DFT results

Crystal, System, Method, Remark, ETS − E(gas-phase reactant) [eV]
reaction Ru(EtCp)(dmpd)* → Ru(dmpd)* + (EtCp)* on Ru(10-15) precovered with 5.9 NH per nm², "1.69 nm² cell, dmpd: 2,4-dimethylpentadienyl", rev-vdW-DF2, "this method missed its lab check on clean surfaces' barriers; the barrier may be far too high, as the path may not begin at the reactant's lowest pose; the saddle has no imaginary mode on a rigid slab; the layer rearranges into a higher form than its reference, and a lower one may exist; the search may have missed a lower arrangement of the layer", -1.63